Simulation summary

ScTi6Mo (P-6m2, hexagonal) was studied in PET-OMAD-S (machine-learned potential), where its bulk modulus B equals 121 GPa.

TaRuCo2 (P4/mmm, tetragonal) was studied in SevenNet-0 (machine-learned potential), where its bulk modulus B equals 229 GPa.